DFT results

La3Pt3Al8 [#12]
functional: r²SCAN
N(E_F) with SOC: 0.44 per eV per atom
cohesion energy calculated with SO coupling: 4.84 eV atom⁻¹